Relaxed structures from a DFT study of these cases:
- the reaction Sn(tfac)2* + F* + Htfac(g) → Sn(tfac)3* + HF(g) (tfac = trifluoroacetylacetonate) at a top Sn atom (originally bonded to 6 F) on SnF4(001)
- the reaction Sn(tfac)3* + F* → Sn vacancy + SnF(tfac)3(g) (tfac = trifluoroacetylacetonate) at a top Sn atom (originally bonded to 6 F) on SnF4(001)
- the reaction Sn* + 4 F* → Sn vacancy + SnF4(g) at a top Sn atom (originally bonded to 6 F) on SnF4(001)
- the reaction Sn* + 4 F* + 3 Htfac(g) → Sn vacancy + SnF(tfac)3(g) + 3 HF(g) (tfac = trifluoroacetylacetonate) at a top Sn atom (originally bonded to 6 F) on SnF4(001)
- the etch reaction SnF4(s) + 3 Htfac(g) → SnF(tfac)3(g) + 3 HF(g) (tfac = trifluoroacetylacetonate) of bulk SnF4 (I4/mmm)
- a top Sn atom (originally bonded to 6 F) carrying 2 tfac (the surface has 2 F fewer; tfac = trifluoroacetylacetonate) on SnF4(001)
- a top Sn atom (originally bonded to 6 F) carrying 3 tfac (the surface has 3 F fewer; tfac = trifluoroacetylacetonate) on SnF4(001)

They can include metastable forms and reference structures, such as a clean host or a free molecule. Learned potentials proposed many of the starting structures, and made any amorphous part.

A slab (C15F126H12O6Sn30), relaxed in r2SCAN+rVV10 with the first 40 atoms held:
189
Lattice="12.8433 0 0 0.0001 12.8432 0 0 0 30" pbc="T T F"
F 6.421 -0.001 6
F 2.568 1.284 6
F 11.558 2.568 6
F 7.705 3.852 6
F 3.853 5.136 6
F 0 6.421 6
F 8.99 7.705 6
F 5.137 8.99 6
F 1.284 10.274 6
F 10.274 11.558 6
Sn 6.421 -0.001 7.871
F 4.495 0.642 7.851
F 10.916 0.641 7.852
Sn 2.568 1.284 7.872
F 0.641 1.926 7.852
F 7.064 1.926 7.851
Sn 11.558 2.568 7.872
F 3.21 3.21 7.852
F 9.632 3.211 7.852
Sn 7.705 3.852 7.872
F 5.779 4.495 7.852
F 12.201 4.494 7.852
Sn 3.852 5.137 7.872
F 1.926 5.779 7.852
F 8.348 5.779 7.852
Sn -0.001 6.421 7.871
F 4.495 7.063 7.851
F 10.916 7.063 7.852
Sn 8.99 7.705 7.872
F 0.642 8.347 7.852
F 7.063 8.348 7.852
Sn 5.137 8.989 7.872
F 3.21 9.632 7.852
F 9.633 9.632 7.852
Sn 1.284 10.274 7.872
F 5.779 10.916 7.852
F 12.201 10.916 7.852
Sn 10.274 11.558 7.872
F 1.927 12.2 7.852
F 8.348 12.2 7.852
F 2.57 1.281 9.762
F 5.143 2.557 9.835
F 11.555 2.562 9.761
F 1.287 3.847 9.808
F 7.707 3.846 9.762
F 3.858 5.139 9.761
F 10.271 5.134 9.786
F 6.43 6.422 9.793
F 12.841 6.423 9.761
F 2.569 7.709 9.794
F 8.99 7.711 9.762
F 5.141 8.997 9.76
F 11.556 8.999 9.792
F 1.283 10.274 9.762
F 7.705 10.288 9.849
F 3.86 11.568 9.84
F 10.268 11.557 9.761
F 6.419 12.841 9.759
F 12.834 12.837 9.826
F 8.978 1.272 9.852
Sn 12.839 0.003 11.716
F 10.9 0.603 11.722
Sn 8.989 1.286 11.742
F 0.625 1.93 11.701
Sn 5.136 2.572 11.725
F 3.207 3.202 11.694
F 9.656 3.203 11.695
Sn 1.287 3.85 11.699
F 5.787 4.497 11.689
F 12.2 4.474 11.681
Sn 10.278 5.131 11.675
F 1.936 5.778 11.675
F 8.353 5.778 11.689
Sn 6.426 6.419 11.682
F 4.506 7.085 11.688
F 10.92 7.06 11.671
Sn 2.572 7.705 11.684
F 0.647 8.353 11.687
F 7.036 8.358 11.695
Sn 11.558 8.987 11.68
F 3.242 9.621 11.693
F 9.641 9.662 11.716
Sn 7.703 10.273 11.74
F 12.186 10.915 11.728
Sn 3.844 11.561 11.731
F 1.919 12.205 11.7
F 4.526 0.633 11.762
F 7.041 1.866 11.75
F 5.792 10.971 11.759
F 8.298 12.214 11.776
F 8.99 1.296 13.628
F 5.123 2.592 13.61
F 7.735 3.804 13.587
F 1.289 3.871 13.588
F 10.321 5.14 13.563
F 3.855 5.154 13.586
F 0.047 6.373 13.586
F 6.405 6.449 13.57
F 2.592 7.71 13.574
F 8.959 7.732 13.552
F 11.562 8.958 13.569
F 1.375 10.263 13.6
F 7.678 10.255 13.63
F 3.833 11.563 13.617
F 12.823 12.811 13.604
F 2.501 1.304 13.658
F 11.572 2.459 13.678
F 5.17 9.151 13.749
F 10.09 11.597 13.791
F 8.353 5.706 15.335
Sn 8.991 7.587 15.434
F 0.678 8.306 15.446
F 12.17 10.896 15.39
Sn 2.7 1.245 15.549
Sn 7.745 3.717 15.489
F 12.288 4.433 15.547
F 5.818 4.492 15.512
Sn 3.92 5.157 15.472
Sn 0.035 6.372 15.473
F 10.939 7.002 15.47
F 4.513 7.133 15.474
Sn 1.251 10.265 15.481
F 4.47 0.56 15.614
F 0.685 1.847 15.587
Sn 11.618 2.485 15.565
F 3.215 3.264 15.617
F 9.747 3.265 15.59
F 1.986 5.794 15.581
F 7.038 8.234 15.645
Sn 5.182 9.067 15.633
F 9.645 9.492 15.577
F 3.243 9.681 15.712
Sn 10.197 11.472 15.67
F 1.868 12.171 15.676
F 10.83 0.578 15.77
F 7.255 1.901 15.769
F 5.9 10.891 16.016
F 8.237 11.852 16.035
F 7.783 4.155 17.347
F 9.026 7.441 17.32
F 1.064 10.111 17.35
F 2.513 1.355 17.446
F 11.618 2.586 17.443
F 4.017 5.276 17.358
F 0.002 6.445 17.351
F 10.601 11.134 17.48
O 4.885 8.654 17.579
O 7.552 9.89 17.794
Sn 6.899 11.805 17.768
O 6.002 0.79 17.897
H 5.64 3.701 18.286
O 4.92 11.271 18.304
O 8.661 12.792 18.283
H 4.373 2.476 18.542
H 2.438 12.231 18.514
C 6.381 1.766 18.644
C 5.371 8.19 18.663
C 7.689 9.097 18.806
C 5.356 2.816 18.863
F 3.135 7.407 18.93
H 9.761 9.503 18.941
H 2.513 10.522 18.882
C 8.674 0.991 19.023
F 11.011 0.604 19.183
C 7.65 1.883 19.234
C 6.638 8.258 19.206
C 2.79 11.508 19.254
C 4.262 11.608 19.352
C 4.289 7.54 19.557
C 8.956 9.132 19.571
C 9.983 1.155 19.809
H 7.838 2.745 19.855
H 5.34 3.122 19.91
O 7.098 11.609 19.917
F 4.688 6.347 20.013
H 9.197 8.151 19.976
F 10.255 2.435 20.072
H 6.795 7.675 20.104
H 2.303 11.698 20.207
H 8.831 9.833 20.403
F 4.092 8.34 20.63
C 4.853 11.995 20.568
C 6.208 11.902 20.778
F 9.834 0.517 20.993
H 4.209 12.247 21.395
C 6.772 12.158 22.182
F 7.24 0.571 22.265
F 7.78 11.321 22.446
F 5.844 12.007 23.135

A slab (C15F126H12O6Sn30), relaxed in r2SCAN+rVV10 with the first 40 atoms held:
189
Lattice="12.8433 0 0 0.0001 12.8432 0 0 0 30" pbc="T T F"
F 6.421 -0.001 6
F 2.568 1.284 6
F 11.558 2.568 6
F 7.705 3.852 6
F 3.853 5.136 6
F 0 6.421 6
F 8.99 7.705 6
F 5.137 8.99 6
F 1.284 10.274 6
F 10.274 11.558 6
Sn 6.421 -0.001 7.871
F 4.495 0.642 7.851
F 10.916 0.641 7.852
Sn 2.568 1.284 7.872
F 0.641 1.926 7.852
F 7.064 1.926 7.851
Sn 11.558 2.568 7.872
F 3.21 3.21 7.852
F 9.632 3.211 7.852
Sn 7.705 3.852 7.872
F 5.779 4.495 7.852
F 12.201 4.494 7.852
Sn 3.852 5.137 7.872
F 1.926 5.779 7.852
F 8.348 5.779 7.852
Sn -0.001 6.421 7.871
F 4.495 7.063 7.851
F 10.916 7.063 7.852
Sn 8.99 7.705 7.872
F 0.642 8.347 7.852
F 7.063 8.348 7.852
Sn 5.137 8.989 7.872
F 3.21 9.632 7.852
F 9.633 9.632 7.852
Sn 1.284 10.274 7.872
F 5.779 10.916 7.852
F 12.201 10.916 7.852
Sn 10.274 11.558 7.872
F 1.927 12.2 7.852
F 8.348 12.2 7.852
F 12.832 -0.001 9.81
F 2.569 1.282 9.762
F 5.147 2.55 9.828
F 11.551 2.566 9.762
F 7.709 3.846 9.761
F 1.281 3.852 9.787
F 3.859 5.136 9.761
F 10.272 5.133 9.794
F 6.425 6.423 9.801
F 12.841 6.424 9.761
F 2.577 7.708 9.79
F 8.99 7.706 9.761
F 5.142 8.992 9.762
F 11.551 9.002 9.807
F 1.281 10.279 9.761
F 3.861 11.565 9.835
F 10.267 11.562 9.761
F 6.423 12.841 9.759
F 8.981 1.274 9.856
F 7.703 10.282 9.859
Sn 0 0.004 11.7
F 4.539 0.627 11.749
F 10.903 0.613 11.726
Sn 8.989 1.283 11.747
F 0.625 1.937 11.686
Sn 5.132 2.568 11.718
F 3.209 3.212 11.667
F 9.616 3.216 11.71
Sn 1.288 3.854 11.677
F 5.823 4.476 11.681
F 12.204 4.499 11.677
Sn 10.279 5.137 11.683
F 1.936 5.78 11.671
F 8.352 5.768 11.706
Sn 6.422 6.415 11.691
F 4.497 7.055 11.7
F 10.903 7.07 11.683
Sn 2.57 7.709 11.679
F 7.074 8.333 11.707
F 0.643 8.359 11.67
Sn 11.558 8.993 11.697
F 3.219 9.628 11.686
F 9.64 9.659 11.722
Sn 7.701 10.266 11.749
F 12.171 10.929 11.721
Sn 3.848 11.557 11.725
F 1.924 12.213 11.693
F 7.045 1.87 11.76
F 5.794 10.97 11.752
F 8.303 12.212 11.784
F 12.826 0.011 13.588
F 8.994 1.289 13.638
F 2.566 1.353 13.598
F 5.137 2.588 13.604
F 11.538 2.578 13.595
F 1.28 3.891 13.566
F 3.918 5.067 13.57
F 10.289 5.145 13.573
F 6.461 6.364 13.578
F 0.005 6.459 13.582
F 2.546 7.698 13.567
F 5.153 9.012 13.613
F 11.556 8.984 13.587
F 7.685 10.245 13.635
F 1.291 10.283 13.586
F 3.834 11.564 13.61
F 7.706 3.68 13.741
F 9.019 7.764 13.658
F 10.084 11.572 13.823
F 4.547 7.087 15.322
F 12.158 10.889 15.442
Sn 2.75 1.288 15.493
F 0.755 1.963 15.473
Sn 11.692 2.57 15.475
F 12.235 4.528 15.48
Sn 3.931 5.188 15.453
F 8.398 5.692 15.464
F 1.975 5.804 15.48
Sn 0.051 6.453 15.468
F 10.956 7.101 15.541
Sn 8.998 7.672 15.541
F 0.665 8.378 15.545
Sn 5.171 9.059 15.517
Sn 1.271 10.333 15.475
F 1.908 12.244 15.538
F 11.022 0.671 15.607
F 4.568 0.751 15.588
Sn 7.769 3.748 15.625
F 7.068 8.208 15.639
F 3.185 9.658 15.57
F 3.222 3.307 15.653
F 9.741 3.27 15.668
F 5.85 4.428 15.662
Sn 10.233 11.605 15.702
F 9.551 9.653 15.806
F 5.918 10.787 15.796
F 7.195 1.87 16.015
F 8.453 12.517 16.04
F 3.916 5.415 17.324
F 0.046 6.397 17.348
F 2.483 1.316 17.386
F 11.781 2.668 17.363
F 9.043 7.426 17.408
F 4.969 8.676 17.374
F 1.211 10.333 17.361
F 10.729 11.617 17.521
O 7.737 4.257 17.571
Sn 7.4 0.546 17.762
O 9.097 1.648 17.8
O 5.571 12.482 17.872
O 6.141 2.167 18.297
H 3.532 10.345 18.303
O 8.175 11.534 18.29
H 3.232 12.099 18.419
H 3.583 2.889 18.496
C 5.265 11.49 18.628
C 8.376 4.316 18.672
C 9.674 2.194 18.821
C 3.811 11.269 18.817
H 4.659 4.212 18.889
F 7.049 6.281 18.947
H 11.068 0.608 18.97
C 7.548 10.734 19.07
C 4.29 3.251 19.247
C 9.339 3.495 19.224
F 9.502 9.396 19.159
C 5.41 2.292 19.344
C 6.194 10.647 19.266
C 10.652 1.395 19.595
C 7.874 5.465 19.579
O 7.676 0.593 19.913
H 5.81 9.874 19.913
C 8.504 9.865 19.894
H 3.585 11.11 19.873
H 11.438 2.028 20.003
H 9.8 3.858 20.132
F 8.892 6.159 20.089
H 3.779 3.377 20.198
H 10.121 0.918 20.426
F 7.876 8.84 20.481
C 5.65 1.631 20.563
F 7.195 4.912 20.614
C 6.79 0.894 20.775
F 9.034 10.633 20.868
H 4.983 1.819 21.389
C 7.1 0.36 22.179
F 6.803 11.896 22.25
F 8.4 0.505 22.459
F 6.396 0.989 23.128

A slab (C15F126H12O6Sn30), relaxed in r2SCAN+rVV10 with the first 40 atoms held:
189
Lattice="12.8433 0 0 0.0001 12.8432 0 0 0 30" pbc="T T F"
F 6.421 -0.001 6
F 2.568 1.284 6
F 11.558 2.568 6
F 7.705 3.852 6
F 3.853 5.136 6
F 0 6.421 6
F 8.99 7.705 6
F 5.137 8.99 6
F 1.284 10.274 6
F 10.274 11.558 6
Sn 6.421 -0.001 7.871
F 4.495 0.642 7.851
F 10.916 0.641 7.852
Sn 2.568 1.284 7.872
F 0.641 1.926 7.852
F 7.064 1.926 7.851
Sn 11.558 2.568 7.872
F 3.21 3.21 7.852
F 9.632 3.211 7.852
Sn 7.705 3.852 7.872
F 5.779 4.495 7.852
F 12.201 4.494 7.852
Sn 3.852 5.137 7.872
F 1.926 5.779 7.852
F 8.348 5.779 7.852
Sn -0.001 6.421 7.871
F 4.495 7.063 7.851
F 10.916 7.063 7.852
Sn 8.99 7.705 7.872
F 0.642 8.347 7.852
F 7.063 8.348 7.852
Sn 5.137 8.989 7.872
F 3.21 9.632 7.852
F 9.633 9.632 7.852
Sn 1.284 10.274 7.872
F 5.779 10.916 7.852
F 12.201 10.916 7.852
Sn 10.274 11.558 7.872
F 1.927 12.2 7.852
F 8.348 12.2 7.852
F 6.419 -0.001 9.759
F 2.571 1.281 9.761
F 8.974 1.279 9.848
F 11.554 2.562 9.761
F 1.292 3.848 9.805
F 7.704 3.85 9.762
F 3.859 5.141 9.761
F 10.267 5.132 9.784
F 0 6.42 9.761
F 6.425 6.426 9.805
F 2.579 7.705 9.792
F 8.987 7.71 9.762
F 5.141 8.995 9.761
F 11.558 8.995 9.779
F 1.287 10.273 9.762
F 7.695 10.286 9.849
F 3.866 11.567 9.847
F 10.267 11.557 9.761
F 12.837 12.839 9.813
F 5.142 2.561 9.855
Sn 12.838 0.001 11.703
F 10.9 0.605 11.704
Sn 8.988 1.287 11.739
F 0.629 1.926 11.698
Sn 5.135 2.574 11.746
F 3.204 3.202 11.706
F 9.636 3.209 11.697
Sn 1.286 3.849 11.695
F 5.789 4.499 11.705
F 12.196 4.472 11.668
Sn 10.278 5.132 11.673
F 1.943 5.776 11.682
F 8.354 5.781 11.694
Sn 6.427 6.42 11.694
F 4.506 7.086 11.714
F 10.916 7.061 11.66
Sn 2.573 7.705 11.681
F 0.647 8.351 11.669
F 7.031 8.363 11.711
Sn 11.559 8.986 11.668
F 3.251 9.62 11.696
F 9.642 9.654 11.695
Sn 7.707 10.275 11.739
F 12.19 10.912 11.706
Sn 3.845 11.563 11.737
F 1.919 12.207 11.697
F 4.531 0.632 11.768
F 7.043 1.872 11.761
F 5.796 10.975 11.776
F 8.299 12.215 11.763
F 8.994 1.274 13.625
F 11.533 2.471 13.632
F 5.131 2.579 13.631
F 7.715 3.805 13.63
F 1.257 3.87 13.582
F 3.87 5.117 13.615
F 10.312 5.138 13.561
F 0.012 6.383 13.555
F 6.432 6.456 13.581
F 2.574 7.724 13.571
F 8.994 7.751 13.557
F 11.57 8.962 13.557
F 1.359 10.255 13.581
F 7.723 10.269 13.63
F 3.813 11.57 13.623
F 12.809 12.808 13.591
F 2.523 1.305 13.67
F 10.139 11.557 13.742
F 5.184 9.22 13.797
F 8.356 5.699 15.376
Sn 0.022 6.37 15.443
F 4.503 7.127 15.405
Sn 8.993 7.584 15.436
F 0.669 8.309 15.441
F 12.156 10.871 15.4
F 0.662 1.865 15.516
Sn 11.602 2.488 15.518
Sn 7.711 3.714 15.531
F 12.244 4.437 15.537
Sn 3.896 5.165 15.505
F 1.946 5.783 15.5
F 10.936 7.004 15.456
Sn 1.268 10.257 15.463
Sn 2.677 1.249 15.568
F 9.724 3.23 15.605
F 3.169 3.269 15.628
F 5.798 4.513 15.586
F 7.102 8.292 15.607
F 9.753 9.492 15.641
Sn 10.207 11.471 15.627
F 1.829 12.169 15.637
F 4.433 0.534 15.678
F 10.857 0.552 15.719
Sn 5.185 9.036 15.671
F 7.217 1.896 15.79
F 3.238 9.7 15.751
F 8.316 11.987 15.945
F 6.07 10.84 16.085
F 12.827 6.442 17.323
F 9.065 7.449 17.323
F 1.031 10.121 17.334
F 2.367 1.286 17.447
F 11.64 2.523 17.404
F 7.797 4.113 17.394
F 3.844 5.423 17.368
F 5.166 8.628 17.515
O 10.825 11.391 17.554
F 4.638 2.967 17.841
O 8.173 10.152 17.755
Sn 6.987 11.798 17.751
O 5.994 0.721 17.92
O 8.702 0.105 18.205
O 5.07 11.165 18.348
C 10.854 10.713 18.632
C 6.369 1.666 18.708
H 2.644 12.277 18.713
C 8.663 9.557 18.792
H 2.639 10.525 18.792
H 10.857 1.033 19.037
C 8.727 1.119 18.982
C 5.205 2.615 18.99
F 12.798 12.044 19.011
H 6.783 8.652 19.218
C 9.993 9.779 19.169
C 7.591 1.888 19.282
C 2.961 11.421 19.321
C 4.435 11.46 19.415
C 10.033 1.462 19.598
F 5.583 3.713 19.645
H 8.207 7.647 19.551
C 7.801 8.66 19.602
C 12.036 11.105 19.551
F 4.282 1.984 19.74
H 10.161 2.54 19.675
H 7.708 2.758 19.908
F 12.787 10.043 19.858
O 7.293 11.607 19.877
H 10.332 9.291 20.073
H 2.484 11.482 20.296
H 10.033 1.045 20.612
H 7.819 8.971 20.648
C 5.055 11.796 20.639
F 11.547 11.592 20.713
C 6.418 11.796 20.785
H 4.432 12.01 21.492
F 7.889 0.212 22.138
C 7.052 12.005 22.161
F 7.775 10.921 22.497
F 6.152 12.216 23.124

A slab (C15F126H12O6Sn30), relaxed in r2SCAN+rVV10 with the first 40 atoms held:
189
Lattice="12.8433 0 0 0.0001 12.8432 0 0 0 30" pbc="T T F"
F 6.421 -0.001 6
F 2.568 1.284 6
F 11.558 2.568 6
F 7.705 3.852 6
F 3.853 5.136 6
F 0 6.421 6
F 8.99 7.705 6
F 5.137 8.99 6
F 1.284 10.274 6
F 10.274 11.558 6
Sn 6.421 -0.001 7.871
F 4.495 0.642 7.851
F 10.916 0.641 7.852
Sn 2.568 1.284 7.872
F 0.641 1.926 7.852
F 7.064 1.926 7.851
Sn 11.558 2.568 7.872
F 3.21 3.21 7.852
F 9.632 3.211 7.852
Sn 7.705 3.852 7.872
F 5.779 4.495 7.852
F 12.201 4.494 7.852
Sn 3.852 5.137 7.872
F 1.926 5.779 7.852
F 8.348 5.779 7.852
Sn -0.001 6.421 7.871
F 4.495 7.063 7.851
F 10.916 7.063 7.852
Sn 8.99 7.705 7.872
F 0.642 8.347 7.852
F 7.063 8.348 7.852
Sn 5.137 8.989 7.872
F 3.21 9.632 7.852
F 9.633 9.632 7.852
Sn 1.284 10.274 7.872
F 5.779 10.916 7.852
F 12.201 10.916 7.852
Sn 10.274 11.558 7.872
F 1.927 12.2 7.852
F 8.348 12.2 7.852
F 2.571 1.281 9.762
F 5.144 2.557 9.841
F 11.553 2.563 9.761
F 1.288 3.848 9.803
F 7.706 3.85 9.762
F 3.86 5.14 9.761
F 10.267 5.134 9.786
F 6.429 6.426 9.801
F 12.842 6.42 9.761
F 2.574 7.704 9.788
F 8.988 7.712 9.762
F 5.141 8.995 9.761
F 11.556 8.996 9.783
F 1.285 10.273 9.762
F 3.868 11.567 9.836
F 10.266 11.557 9.761
F 6.419 12.842 9.759
F 12.832 12.84 9.814
F 8.975 1.277 9.851
F 7.696 10.287 9.851
Sn 12.837 0.002 11.705
F 10.9 0.605 11.713
Sn 8.989 1.288 11.741
F 0.622 1.929 11.695
Sn 5.135 2.573 11.731
F 3.205 3.201 11.693
F 9.646 3.208 11.698
Sn 1.286 3.848 11.693
F 5.789 4.498 11.695
F 12.197 4.471 11.674
Sn 10.278 5.133 11.675
F 1.939 5.776 11.676
F 8.356 5.787 11.698
Sn 6.426 6.421 11.69
F 4.506 7.086 11.702
F 10.917 7.062 11.667
Sn 2.571 7.704 11.677
F 0.646 8.35 11.673
F 7.033 8.362 11.712
Sn 11.558 8.988 11.671
F 3.245 9.619 11.688
F 9.642 9.66 11.702
Sn 7.705 10.276 11.742
F 12.184 10.915 11.708
Sn 3.843 11.561 11.726
F 1.917 12.206 11.685
F 4.532 0.63 11.766
F 7.042 1.872 11.758
F 5.792 10.971 11.775
F 8.298 12.217 11.77
F 2.497 1.304 13.638
F 8.994 1.285 13.628
F 5.124 2.588 13.616
F 7.73 3.816 13.605
F 1.276 3.868 13.582
F 3.857 5.129 13.593
F 10.319 5.139 13.563
F 0.027 6.375 13.56
F 6.416 6.453 13.578
F 2.581 7.718 13.567
F 8.994 7.767 13.565
F 11.57 8.967 13.561
F 1.342 10.265 13.57
F 7.711 10.27 13.632
F 3.799 11.557 13.611
F 12.817 12.805 13.594
F 11.556 2.458 13.657
F 5.17 9.188 13.79
F 10.13 11.574 13.769
F 8.366 5.717 15.354
Sn 0.025 6.373 15.447
Sn 8.992 7.604 15.444
F 0.675 8.304 15.415
F 12.141 10.883 15.42
Sn 2.69 1.232 15.531
Sn 11.617 2.491 15.543
Sn 7.735 3.733 15.507
F 12.259 4.442 15.53
Sn 3.904 5.156 15.481
F 1.959 5.774 15.538
F 10.938 7.017 15.463
F 4.489 7.118 15.455
Sn 1.251 10.258 15.451
F 4.445 0.51 15.582
F 0.686 1.865 15.553
F 3.225 3.24 15.623
F 9.733 3.236 15.598
F 5.809 4.509 15.551
F 7.09 8.294 15.61
F 1.824 12.169 15.646
Sn 5.178 9.052 15.668
F 9.729 9.513 15.653
F 3.227 9.703 15.732
Sn 10.189 11.49 15.656
F 10.867 0.56 15.756
F 7.215 1.923 15.778
F 8.298 12.03 15.941
F 6.041 10.868 16.043
F 12.839 6.456 17.326
F 9.051 7.472 17.331
F 1.022 10.089 17.316
F 2.478 1.289 17.428
F 11.644 2.578 17.419
F 7.788 4.159 17.366
F 3.913 5.268 17.367
F 5.152 8.656 17.516
O 10.777 11.361 17.584
Sn 6.922 11.884 17.719
O 8.083 10.218 17.758
O 5.89 0.798 17.854
O 8.623 0.188 18.203
H 5.365 3.678 18.229
O 5.014 11.216 18.287
H 4.151 2.403 18.482
C 6.19 1.788 18.617
H 2.517 12.042 18.573
C 10.769 10.698 18.671
C 5.113 2.787 18.813
C 8.527 9.64 18.828
H 2.653 10.315 18.822
C 8.535 1.197 18.985
F 12.801 11.892 19.044
C 7.435 1.976 19.234
H 7.731 7.751 19.219
C 9.851 9.828 19.228
F 10.867 0.876 19.287
C 2.895 11.282 19.263
C 4.36 11.433 19.364
H 6.576 9.054 19.45
C 7.615 8.769 19.607
C 12.002 10.977 19.566
C 9.811 1.51 19.779
F 10.063 2.818 19.825
F 12.695 9.846 19.765
H 7.551 2.831 19.882
H 5.072 3.107 19.855
O 7.199 11.728 19.864
H 10.161 9.348 20.146
H 2.402 11.389 20.225
C 4.948 11.761 20.6
H 7.871 8.764 20.665
F 11.597 11.409 20.774
C 6.31 11.83 20.767
F 9.634 1.083 21.049
H 4.306 11.884 21.458
C 6.886 12.07 22.169
F 7.133 0.535 22.343
F 8.032 11.403 22.329
F 6.04 11.684 23.133

A molecule (C15F10H12O6Sn), relaxed in r2SCAN+rVV10:
44
C15F10H12O6Sn
Sn 0.173 -0.313 0.776
F 1.225 -0.63 2.342
O -0.345 1.588 1.665
C -1.462 2.174 1.557
C -1.35 3.691 1.747
F -0.836 3.982 2.946
F -0.531 4.206 0.812
F -2.531 4.317 1.64
C -2.694 1.602 1.307
C -2.836 0.207 1.234
C -4.192 -0.401 1.075
O -1.872 -0.618 1.305
H -3.567 2.23 1.234
H -4.269 -0.795 0.058
H -4.292 -1.247 1.754
H -4.991 0.317 1.239
O -0.794 0.259 -0.972
C -0.356 1.098 -1.84
C -1.332 1.219 -3.013
F -0.933 2.101 -3.938
F -2.537 1.612 -2.568
F -1.486 0.033 -3.615
C 0.785 1.855 -1.833
C 1.76 1.842 -0.797
C 2.981 2.691 -0.95
O 1.687 1.144 0.243
H 0.955 2.51 -2.674
H 3.735 2.105 -1.483
H 3.38 2.943 0.03
H 2.782 3.589 -1.531
O 1.511 -1.19 -0.682
C 2.162 -2.27 -0.539
C 3.408 -2.324 -1.428
F 3.054 -2.294 -2.722
F 4.193 -1.262 -1.197
F 4.141 -3.428 -1.229
C 1.839 -3.342 0.264
C 0.615 -3.372 0.956
C 0.221 -4.589 1.73
O -0.224 -2.421 0.961
H 2.494 -4.197 0.301
H 0.296 -4.351 2.794
H -0.823 -4.827 1.528
H 0.855 -5.445 1.511

A molecule (C15F10H12O6Sn), relaxed in r2SCAN+rVV10:
44
C15F10H12O6Sn
Sn 0.068 -0.74 -0.312
F 0.666 -2.556 -0.382
O -0.658 -0.809 1.719
C -1.331 -1.752 2.239
C -1.209 -1.784 3.766
F -1.838 -2.833 4.315
F 0.075 -1.833 4.134
F -1.743 -0.667 4.29
C -2.146 -2.655 1.592
C -2.401 -2.531 0.214
C -3.377 -3.445 -0.453
O -1.863 -1.659 -0.534
H -2.652 -3.417 2.162
H -2.811 -4.154 -1.063
H -3.985 -3.996 0.26
H -4.007 -2.871 -1.132
O 1.743 -0.374 1.027
C 1.909 0.66 1.718
C 3.119 0.551 2.66
F 3.234 1.604 3.484
F 4.248 0.478 1.936
F 3.035 -0.55 3.408
C 1.176 1.844 1.705
C 0.102 2.09 0.85
C -0.62 3.396 0.906
O -0.35 1.279 -0.037
H 1.461 2.623 2.393
H -0.674 3.822 -0.097
H -0.151 4.101 1.587
H -1.648 3.211 1.225
O -0.796 -0.195 -2.19
C -0.354 0.684 -2.991
C -1.46 1.264 -3.881
F -2.364 1.906 -3.125
F -0.991 2.139 -4.785
F -2.094 0.29 -4.543
C 0.944 1.124 -3.146
C 1.994 0.536 -2.417
C 3.417 0.871 -2.732
O 1.817 -0.314 -1.496
H 1.165 1.863 -3.9
H 3.505 1.615 -3.519
H 3.934 -0.043 -3.031
H 3.909 1.226 -1.825
